First-principles data

Calculations on the (110) surface of TiPt2 (Immm) with the study of adsorption in BEEF-vdW (on RPBE's structures) yield a BEEF-vdW uncertainty in the adsorption energy of CO of 0.13 eV. Calculations on PtBaSb (10-11) (P-6m2, #187) with the study of adsorption in BEEF-vdW (on RPBE's structures) yield a BEEF-vdW uncertainty in the adsorption energy of CO of 0.18 eV. With the study of adsorption in BEEF-vdW (on RPBE's structures), we obtain for Pt7Ge (111) (Fm-3m, #225) a BEEF-vdW uncertainty in the adsorption energy of CO of 0.22 eV. With the study of adsorption in BEEF-vdW (on RPBE's structures), we obtain for V4TaHf (110) (P4/mmm, #123) (slab: large) a BEEF-vdW uncertainty in the adsorption energy of CO of 0.32 eV. Calculations on Al4Ag8Th (110) (I4/mmm, #139) with the study of adsorption in BEEF-vdW (on RPBE's structures) yield a BEEF-vdW uncertainty in the adsorption energy of CO of 0.15 eV. With the study of adsorption in BEEF-vdW (on RPBE's structures), we obtain for V7Ta3Si6 (0001) (P-62m, #189) a BEEF-vdW uncertainty in the adsorption energy of CO of 0.17 eV. With the study of adsorption in BEEF-vdW (on RPBE's structures), we obtain for Rh3Sr2As3 (001) (Immm, #71) a BEEF-vdW uncertainty in the adsorption energy of CO of 0.17 eV. With the study of adsorption in BEEF-vdW (on RPBE's structures), we obtain for Ru5Ta3B2 (100) (P4/mbm, #127) a BEEF-vdW uncertainty in the adsorption energy of CO of 0.21 eV.